First-principles data

Calculations on PtFeSn2O6 (platinum iron tin oxide) (Cmmm) with PBE+U yield a largest single-site spin moment (m_max) of 3.770 Bohr magnetons.
As measured, unstrained ZrN (NaCl type, Fm-3m) has a band gap of 0 eV (a metal, no gap). With rev-vdW-DF2, we obtain for rock-salt ZrN (Fm-3m) (-2.4% uniaxial strain along [110]) a computed VBM–CBM gap of 0.0 eV.